Formula & Symmetry & Method & Remark & Result \\
\hline
SrGeSeO$_6$ & P312, No. 149 & G0W0+BSE & - & binding energy of the lowest zero-momentum exciton 1.524 eV; first bright exciton energy E$_X$ 4.962 eV; n$_{BSE}$(589 nm) 1.832 \\
CaTiF$_6$ & Fm$\bar{3}$m, No. 225 & DFT-r2SCAN & without LO-TO splitting & top zone-centre optical mode 655 1/cm \\